DFT results

Formula  Space group  Theory  Result
Tl3(CO3)F  P21, #4  HSE06  calculated smallest direct gap 4.01 eV; calculated band gap with SOC 3.46 eV
OsSi2  Cmce  HSE06  calculated smallest direct gap 1.56 eV
Cd3SiO5  P4/nmm, #129  HSE06  calculated smallest direct gap 2.52 eV
TlIn5S6  P21/m, #11  HSE06  calculated smallest direct gap 1.83 eV; calculated band gap with SOC 1.70 eV